Computed values

Q: What does HSE12s give for a Mg2Ni3In(10-10) slab in P63/mmc (8.8 Å film) (remark: doubtful: it includes the strain energy of another functional's geometry)?
A: The surface energy is 1.28 J/m².

Q: What does HSE03 give for CoCrP2 in P21/m?
A: The calculated band gap E_g is 0.00 eV.

Task: estimate the hybrid DFT (HSE06) result for a neutral Se-on-Mo antisite defect (site 3 of 4) in a sheet of TiMo4S8Se2 (30-atom cell) (remark: doubtful).
Answer: WF 5.77 eV

Q: What does EAM (force field) give for Ti4Ag2Al9Fe in Cm (far pair)?
A: The pair association energy (negative favors association) is 0.136 eV.

Task: estimate the TM result for a Ta2VO6(010) slab in C2/m (3.7 Å film).
Answer: max. atomic spin moment m_s 2.498 μ_B

Q: What does PET-OMat-S (machine-learned potential) give for MgTi4O8 in F-43m?
A: The atomic volume is 11.8 Å^3/atom.

Task: estimate the HISS result for a Hf3C2(11-20) slab in R-3m (6.5 Å film) (remark: doubtful: it includes the strain energy of another functional's geometry).
Answer: surface energy 3.09 J/m²

Q: What does DFT (LDA) give for a HgP2(100) slab in Pna21 (4.9 Å film)?
A: The calculated minimum direct band gap is 1.669 eV.

Task: estimate the r²SCAN+rVV10 result for I substituting for Te in 2H-WTe2 in P63/mmc (1 in 16).
Answer: a 3.549 Å, length of lattice vector c 14.22 Å, doped-site bond distance d_avg, averaged over the 3 nearest neighbours 2.786 Å and relative change in mean atomic volume 0.098 %

Task: estimate the DFT-PBEsol result for a neutral vacant O site in RbGeO6I in P312 (27-atom cell, from the pure elements).
Answer: defect formation enthalpy ΔH_f 1.45 eV

Q: What does DFT (r2SCAN) give for a NaRuBi2O6(001) slab in P21/c (4.0 Å film) (remark: not the ground state)?
A: The surface energy is 0.85 J/m².

Q: What does hybrid DFT (HSE06) give for a RbMgAgTe2(100) slab in I-4m2 (13.4 Å film) (remark: doubtful: the cells may differ in a second way, such as a distortion that only some of them made, so their differences needn't come from the stated change)?
A: The calculated minimum direct band gap is 2.255 eV.

Q: What does DFT-PBEsol give for an Ir8Pd(110) slab in I4/mmm (11.5 Å film)?
A: The surface energy is 3.38 J/m².

Q: What does HSEsol give for AuBi in P63/mmc?
A: The density of states N(E) averaged over approximately E_F ± 0.4 eV is 0.322 states/eV per atom.

Task: estimate the HSE06+D3(BJ) result for InGa3Te2Se2 in P3m1.
Answer: calculated widest gap in the density of states around E_F 0.914 eV and calculated energy gap between occupied and unoccupied states 0.914 eV

Task: estimate the DFT-PBEsol result for Ti8AgPdZn2 in I4/mmm.
Answer: longitudinal sound velocity v_l (polycrystalline) 5.687 km s⁻¹, polycrystalline shear wave velocity 2.942 km s⁻¹ and Debye temperature from elastic constants 390.0 K

Q: What does DFT (LDA) give for Bi substituting for Te (site 3 of 3) in Nb2W2Se5Te3 in P1 (1 in 6)?
A: The density of states N(E) averaged over approximately E_F ± 0.4 eV is 0.496 states/eV per atom.

Q: What does hybrid DFT (HSE06) give for Se replacing S in ZrPS in C2/m (1 in 10) (remark: doubtful: it includes the strain energy of another functional's geometry)?
A: The substitution energy E_sub is 0.50 eV.

Task: estimate the SOGGA result for Si replacing As in PtPd5As in P4/mmm (1 in 4) (remark: doubtful: it includes the strain energy of another functional's geometry).
Answer: substitution energy E_sub -1.08 eV

Q: What does r²SCAN+D4 give for a CaZnGa3(100) slab in I-4m2 (4.2 Å film) (remark: doubtful)?
A: The density of states N(E) averaged over approximately E_F ± 0.2 eV is 0.371 states/eV per atom.

Task: estimate the hybrid DFT (HSE06) result for Y6Ga2Se9S3 in P1.
Answer: calculated density 4.881 g/cc, mean nearest-neighbor separation 2.563 Å, a 6.656 Å, b-axis lattice constant 8.762 Å, length of lattice vector c 8.847 Å and ⟨d_NN⟩ for S 2.579 Å

Q: What does HISS give for Lu12AsPS8 in Amm2?
A: The calculated band gap E_g is 0.00 eV.

Task: estimate the PET-OMat-S (machine-learned potential) result for CdInSbSe in R3m.
Answer: wavenumber of the lowest-lying optical phonon at the Brillouin zone centre (negative if imaginary) 33.14 cm⁻¹

Task: estimate the DFT (r2SCAN) result for Ni replacing As in Ag3AsO4 in P-43n (1 in 4).
Answer: a 6.092 Å, doped-site bond distance d_avg, averaged over the 4 nearest neighbours 1.836 Å and relative change in mean atomic volume -2.309 %

Q: What does PET-OMAD-S (machine-learned potential) give for Sc3Au2Cu in P-3m1?
A: The B_0 is 103 GPa.

Q: What does DFT (r2SCAN) give for a Rh3In(100) slab in I4/mmm (5.9 Å film)?
A: The density of states N(E) averaged over approximately E_F ± 0.2 eV is 1.226 states/eV per atom.

Q: What does HSE06+D3(BJ) give for YInSe3 in R3m?
A: The calculated band gap E_g is 1.53 eV.

Q: What does PET-OMat-S (machine-learned potential) give for a neutral vacant As site (site 4 of 4) in In5Ga3P3As5 in Pmm2 (32-atom cell, from the pure elements)?
A: The defect formation enthalpy ΔH_f is 2.21 eV.

Q: What does TASK give for a neutral H interstitial in GaAl6P4As3 in R3m (42-atom cell) (remark: doubtful)?
A: The net spin magnetisation per cell is 0.134 μ_B and the max. atomic spin moment m_s is 0.026 μ_B.

Task: estimate the MEAM (force field) result for Pd7Ni5 in C2/m.
Answer: atomic volume 13.4 Å^3/atom

Q: What does hybrid DFT (HSE06) give for a CoPtNi3(110) slab in I4mm (7.3 Å film)?
A: The magnetization M is 1.00 μB per atom.

Q: What does BEEF-vdW give for a neutral vacant P site in CsCaP in P4/nmm (48-atom cell) (remark: doubtful: the moment doesn't fit the electron count, so bands are partly filled on this k-mesh)?
A: The net spin magnetisation per cell is 0.748 μ_B and the max. atomic spin moment m_s is 0.028 μ_B.